Simulation summary

Sc3BSn in Pm-3m, cubic was studied in DFT (PBEsol), where its density equals 4.497 g/cm³, its mean distance to the nearest neighbour equals 2.493 Å, its lattice constant a equals 4.604 Å and its mean distance from the Sn site to its 12 nearest neighbours equals 3.256 Å. In the lab, it shows a = 4.571 Å (antiperovskite).